DFT results

Formula  System  Theory  Remark  Result
aqueous species TiF$_7$³⁻  pentagonal-bipyramidal environment, total spin 0  B3LYP-D4/C-PCM with 12 explicit outer waters  a species often fell apart among outer waters  mean bond length from Ti to F 1.961 Å; number of hydrogen bonds donated to the outer waters 0.00; number of hydrogen bonds accepted from the outer waters 11
[TiOF$_4$]²⁻ dissolved in water  square pyramidal, singlet  B3LYP-D4/C-PCM with 12 explicit outer waters  -  mean bond length from Ti to F 1.910 Å; mean bond length from Ti to oxo 1.679 Å; number of hydrogen bonds donated to the outer waters 0.00; number of hydrogen bonds accepted from the outer waters 8
[TiF$_5$(OH)]²⁻ dissolved in water  singlet with an octahedral ligand arrangement  B3LYP-D4/C-PCM with 12 explicit outer waters  -  mean bond length from Ti to F 1.912 Å; mean bond length from Ti to hydroxide 1.856 Å; number of hydrogen bonds donated to the outer waters 1; number of hydrogen bonds accepted from the outer waters 8
[TiF$_3$(OH)$_2$]⁻(aq)  triangular bipyramid, multiplicity 1  B3LYP-D4/C-PCM with 12 explicit outer waters  -  mean bond length from Ti to F 1.875 Å; mean bond length from Ti to hydroxide 1.835 Å; number of hydrogen bonds donated to the outer waters 2; number of hydrogen bonds accepted from the outer waters 6